Simulation summary

A neutral Br vacancy (site 1 of 2) in CsSnFBr2 (P-1) (30-atom cell) was studied in r2SCAN, where its total spin magnetic moment of the cell equals 1 μ_B and its maximum local spin moment equals 0.087 μ_B.

BaIr<sub>2</sub>Sn<sub>2</sub> (I4/mmm, No. 139) was studied in r2SCAN, where its lattice parameter a equals 4.479 angstrom, its length of lattice vector c equals 12.01 angstrom, its D<sub>calc</sub> equals 10.47 g cm⁻³, its mean NN distance equals 2.812 angstrom and its smallest interatomic separation equals 2.624 angstrom.

NbSnS<sub>2</sub>Se<sub>2</sub> (P-3m1, No. 164) was studied in optB88-vdW, where its density of states within about 0.4 eV of the Fermi energy equals 0.328 states/eV per atom.

Within LAK, an InAl<sub>4</sub>P<sub>4</sub>As(11-20) slab (R3m, No. 160) (5.9 Å thin film) is found to have a CBM depth below vacuum of 4.83 eV.

Within PBEsol, a ScHfRhCo(110) slab (F-43m, No. 216) (8.9 Å thin film) is found to have a work function Φ of 4.11 eV.

MgSc<sub>2</sub>SnSi (Pmc2<sub>1</sub>, No. 26) was studied in PET-OMat-S (machine-learned potential), where its average volume per atom equals 21.1 Å³ per atom.

Within PBEsol, neutral antisite scandium on the gallium sublattice in Sc<sub>10</sub>Ga<sub>3</sub>Sb<sub>3</sub> (P-62m, No. 189) (32-atom host supercell, chemical potentials taken from the elemental phases) is found to have a formation energy of 2.69 eV.

a Rb<sub>2</sub>MoO<sub>2</sub>S<sub>2</sub>(001) slab (C2/c, No. 15) (12.7 Å thin film) was studied in PET-OMAD-S (machine-learned potential), where its surface energy γ equals 0.12 J/m2.

Within PET-MAD-S 1.6 (machine-learned potential), Mg<sub>3</sub>SeTe<sub>2</sub> (Cc, No. 9) is found to have a compression modulus of 39 GPa.

a CsReCl<sub>6</sub>(11-20) slab (R-3, No. 148) (9.3 Å thin film) was studied in r2SCAN, where its surface energy γ equals 0.06 J/m2.

L21 TiRu<sub>2</sub>Ge was studied in HSE06, where its calculated bandgap equals 0.74 eV.

Within LDA, InBi (Pmmn, No. 59) is found to have a density of states within about 0.2 eV of the Fermi energy of 0.477 states/eV per atom and an average v<sub>F</sub> of 10.02 10⁵ m/s.

CaNi<sub>2</sub>Cu<sub>4</sub> (I4/mmm, No. 139) was studied in PBEsol, where its density of states within about 0.4 eV of the Fermi energy equals 0.660 states/eV per atom.

AgZn<sub>2</sub>BO<sub>4</sub> (I-42m, No. 121) was studied in MACE-MPA-0 (machine-learned potential), where its average volume per atom equals 10.9 Å³ per atom.

TaIrCo<sub>4</sub> (F-43m, No. 216) was studied in r2SCAN, where its density of states within about 0.4 eV of the Fermi energy equals 0.991 states/eV per atom, its spin polarization near the Fermi level equals -59.39 % and its maximum local spin moment equals 1.916 μ_B.

Ru substituting for Rh in Mg2RhAl3 (R-3m) (1 in 4) was studied in MS-PBEl, where its density of states within about 0.4 eV of the Fermi energy equals 0.349 states/eV per atom.